Computed values

Formula & Space group & System & Method & e²Qq/h of ¹¹⁵In [MHz] & Asymmetry parameter η & N↑ − N↓ in the atom's Voronoi cell [electrons] & PAW-sphere s spin population of the atom [electrons] & Local p-channel spin population (PAW-sphere projection) [electrons] & d-orbital spin population in the atom's PAW sphere [electrons] \\
\hline
bixbyite In2O3 & Ia-3 & N on O's site next to Zn on In's site, charge +2, spin 1, on the In site with 6 O at a mean 2.19 Å, about C1 symmetry, nucleus: In with 5 O at 2.10 to 2.17 Å, 3.35 Å from the atom with the most spin & HSE06 & 224 & 0.24 & 0.008 & 0.001 & 0.003 & 0.003 \\